First-principles data

WC run on TiNiO3 (R3c, No. 161) (remark: not the ground state; doubtful: it includes the strain energy of another functional's geometry) finished: ΔHf = -2.23 eV atom⁻¹; vs measured: TiNiO3 (trigonal): formation enthalpy -1202.1 kJ/mol (298 K)
revTPSS run on K2H4CdCr2O10 (P-1, No. 2) (remark: doubtful: it includes the strain energy of another functional's geometry) finished: ΔHf = -1.43 eV atom⁻¹
optB88-vdW run on Pt2Pd8Sn (C2/m, No. 12) (remark: doubtful: it includes the strain energy of another functional's geometry) finished: ΔHf = -0.18 eV atom⁻¹
optB88-vdW run on V3Ir (Fm-3m, No. 225) (remark: doubtful: it includes the strain energy of another functional's geometry) finished: ΔHf = -0.43 eV atom⁻¹
optPBE-vdW run on Ti2GeSi3 (Pmm2, No. 25) (remark: doubtful: it includes the strain energy of another functional's geometry) finished: ΔHf = -0.24 eV atom⁻¹
r2SCAN run on Bi4Y3InO12 (P1, No. 1) finished: ΔHf = -2.33 eV atom⁻¹
r²SCAN+SOC run on SrCaNF (R3m, No. 160) finished: ΔHf = -2.15 eV atom⁻¹
r2SCAN run on Ga3Al2SbN3As3 (P31m, No. 157) finished: ΔHf = -0.07 eV atom⁻¹
SevenNet-l3i5 (machine-learned potential) run on EuIr2Si2 (I4/mmm) finished: ΔHf = -0.97 eV atom⁻¹
HSE06 run on Hf6Ni2CO (C2/m, No. 12) (remark: doubtful: it includes the strain energy of another functional's geometry) finished: ΔHf = -0.99 eV atom⁻¹
vdW-DF2 run on Ti3NbCo4Cu2 (Amm2, No. 38) (remark: doubtful: it includes the strain energy of another functional's geometry) finished: ΔHf = -0.15 eV atom⁻¹
r2SCAN run on Cu2GeSSe2 (Imm2, No. 44) (remark: doubtful: it includes the strain energy of another functional's geometry) finished: ΔHf = -0.32 eV atom⁻¹
LDA run on SrPtZn (Pnma, No. 62) (remark: doubtful: it includes the strain energy of another functional's geometry) finished: ΔHf = -0.67 eV atom⁻¹
MACE-MPA-0 (machine-learned potential) run on HfZrN2 (Pmmn) finished: ΔHf = -1.75 eV atom⁻¹
BLYP run on Pd3Se (Cmcm) (remark: doubtful: it includes the strain energy of another functional's geometry) finished: ΔHf = 0.00 eV atom⁻¹
SCAN+rVV10 run on Hf2PSe (R3m, No. 160) finished: ΔHf = -1.25 eV atom⁻¹
SevenNet-l3i5 (machine-learned potential) run on Co7Ga3 (C2/m) finished: ΔHf = -0.13 eV atom⁻¹
PET-MAD-S 1.6 (machine-learned potential) run on SrGe2I6 (C2/m) (remark: doubtful: it includes the strain energy of another functional's geometry) finished: ΔHf = -1.00 eV atom⁻¹
r2SCAN run on Mn3FeB4 (Pc, No. 7) (remark: doubtful: it includes the strain energy of another functional's geometry) finished: ΔHf = -0.41 eV atom⁻¹
PBEsol run on Pb5STe4 (Immm, No. 71) finished: ΔHf = -0.39 eV atom⁻¹
rev-vdW-DF2 run on Sn4PtS10 (C2/m), sheet, 1 layer finished: ΔHf = -0.45 eV atom⁻¹
r2SCAN run on SrCa2Zn9 (R-3m, No. 166) finished: ΔHf = -0.27 eV atom⁻¹
WC run on BaScCuSe3 (Cmcm) (remark: doubtful: it includes the strain energy of another functional's geometry) finished: ΔHf = -1.58 eV atom⁻¹
OFR2 run on CoSbTe (P21/c, No. 14) (remark: doubtful: it includes the strain energy of another functional's geometry) finished: ΔHf = -0.28 eV atom⁻¹
r2SCAN run on Rb2AgNbS4 (Fddd, No. 70) finished: ΔHf = -1.23 eV atom⁻¹
MS0 run on CaSn2O3 (Pnma, No. 62), free-standing 2D crystal, 1-layer (remark: doubtful: it includes the strain energy of another functional's geometry) finished: ΔHf = -1.91 eV atom⁻¹
PET-OMAD-S (machine-learned potential) run on Sr4YPt4 (C2/m, No. 12) (remark: doubtful: it relaxed to a cell whose proportions differ from the given one's by over 8%) finished: ΔHf = -0.74 eV atom⁻¹
r²SCAN+D3(BJ) run on GeSSe (P21/c, No. 14) finished: ΔHf = -0.38 eV atom⁻¹
PBEsol run on Hg3Zn3S4Te2 (Cm, No. 8) finished: ΔHf = -0.35 eV atom⁻¹
PBEsol run on W3SiO8 (C222, No. 21) finished: ΔHf = -1.99 eV atom⁻¹
r²SCAN+rVV10 run on Sn2Bi3InSe8 (C2/m, No. 12) finished: ΔHf = -0.48 eV atom⁻¹
PBEsol run on Fe4PtPd2Ni3 (P4mm, No. 99) finished: ΔHf = -0.02 eV atom⁻¹